Compound, Space group, Functional, Remark, Mixing enthalpy with respect to Imm2 In4AuSb5 and Imm2 In4AuAs5 [meV atom⁻¹]
AuIn4Sb2As3, "Imm2, orthorhombic", DFT-LDA, doubtful: it includes the strain energy of another functional's geometry, 2.095